Within r2SCAN meta-GGA, a (001)-oriented MnFe2 surface (Cmcm, orthorhombic) is found to have a γ_surf of 2.13 J/m2.
Within r2SCAN meta-GGA, a (111) slab of rubidium auride oxide (Rb3AuO) (Pnma, orthorhombic) (remark: perhaps lowered by a distortion) is found to have a γ_surf of 0.24 J/m2.
Within r2SCAN meta-GGA, a (100)-oriented half-Heusler YNiSb surface (without spin polarization) is found to have a γ_surf of 1.29 J/m2.
a (-121)-oriented Mn2Al2O7 surface (P-1, triclinic) was studied in r2SCAN meta-GGA, where its γ_surf equals 1.41 J/m2.
Within r2SCAN meta-GGA, the (110) surface of Co2MnGe (Fm-3m) is found to have a γ_surf of 2.06 J/m2.
Within r2SCAN+rVV10, the (111) surface of Na3Cd4VS8 (P-4) is found to have a γ_surf of 0.45 J/m2.
a (001)-oriented Nb2AsP surface (Pmn2_1, orthorhombic) was studied in DFT (PBEsol), where its γ_surf equals 2.14 J/m2.
The (40-1) surface of Sc2Nb3Mn9Al (C2) was studied in r2SCAN meta-GGA, where its γ_surf equals 1.99 J/m2.
Within r2SCAN meta-GGA, a (001)-oriented YCoAl4 surface (Pmma, orthorhombic) (without spin polarization) is found to have a γ_surf of 1.42 J/m2.
a (20-1)-oriented Ni3Sn4 surface (C2/m, monoclinic) (without spin polarization) was studied in r2SCAN meta-GGA, where its γ_surf equals 1.04 J/m2.
Within r2SCAN+rVV10, a (211)-oriented Mo3Co4ZnGe4 surface (I-42m, tetragonal) (without spin polarization) (remark: may be polar) is found to have a γ_surf of 2.73 J/m2.
Within r2SCAN meta-GGA, a (100)-oriented Ca3Zn2S5 surface (Pnma, orthorhombic) is found to have a γ_surf of 0.45 J/m2.
a (111)-oriented RbLi(NO3)2 surface (Pc, monoclinic) was studied in r2SCAN meta-GGA, where its γ_surf equals 0.17 J/m2.
a (11-20)-oriented Ge4Te3S surface (R3m, rhombohedral) was studied in r2SCAN+rVV10, where its γ_surf equals 0.34 J/m2.
Within r2SCAN meta-GGA, a (01-12)-oriented Cr6Co3NiSi2C2 surface (R-3m, rhombohedral) is found to have a γ_surf of 2.87 J/m2.
Within r2SCAN+rVV10, a (301)-oriented Cs3(AsF6)F surface (P4/mbm, tetragonal) (remark: perhaps lowered by a distortion) is found to have a γ_surf of 0.13 J/m2.
Within r2SCAN+rVV10, a (100) slab of tin diselenide (SnSe2) (Pa-3, cubic) is found to have a γ_surf of 0.23 J/m2.
Within r2SCAN meta-GGA, a (10-13)-oriented U2Ir3Zn surface (P6_3/mmc, hexagonal) is found to have a γ_surf of 1.81 J/m2.
Within r2SCAN meta-GGA, a (112)-oriented GaAl2V3O12 surface (C2, monoclinic) is found to have a γ_surf of 0.74 J/m2.
The (110) surface of NbO(PO4) (P-1) was studied in r2SCAN meta-GGA, where its γ_surf equals 0.47 J/m2.
a (210)-oriented Cs4SiTe4 surface (P-43m, cubic) was studied in r2SCAN meta-GGA, where its γ_surf equals 0.07 J/m2.
The (001) surface of MnFeCo (I4mm) was studied in r2SCAN meta-GGA, where its γ_surf equals 1.70 J/m2.
Within r2SCAN meta-GGA, a (001)-oriented Ca4Y4Mn2Fe2GaZr3O24 surface (Cc, monoclinic) (remark: may be polar) is found to have a γ_surf of 1.36 J/m2.
Within r2SCAN+U, a (0001)-oriented LiFe3Pt2O9 surface (P6_3/mcm, hexagonal) (remark: may be polar) is found to have a γ_surf of 1.04 J/m2.
a (112)-oriented Hf3SiO8 surface (I-42m, tetragonal) was studied in r2SCAN meta-GGA, where its γ_surf equals 1.66 J/m2.
Within r2SCAN meta-GGA, a (132)-oriented Ti2B2O7 surface (C2/m, monoclinic) is found to have a γ_surf of 0.61 J/m2.
Within DFT (PBEsol), the (0001) surface of Cr2GeC MAX phase (P63/mmc) is found to have a γ_surf of 2.05 J/m2.
a (221)-oriented Heusler Ni2NbSn surface (without spin polarization) was studied in r2SCAN meta-GGA, where its γ_surf equals 1.65 J/m2.
Within r2SCAN+rVV10, the (10-12) surface of Sr2AgHgSnSb (P3m1) is found to have a γ_surf of 0.77 J/m2.
The (110) surface of LaFeO3 (Cmcm) was studied in r2SCAN meta-GGA, where its γ_surf equals 0.96 J/m2.
a (011)-oriented SrFeAlTiN2 surface (P2_1/m, monoclinic) was studied in DFT (PBEsol) (remark: perhaps lowered by a distortion), where its γ_surf equals 1.36 J/m2.
Within r2SCAN+rVV10, a (01-13)-oriented Ra2Ba4Au3Sb3 surface (P-3m1, trigonal) is found to have a γ_surf of 0.60 J/m2.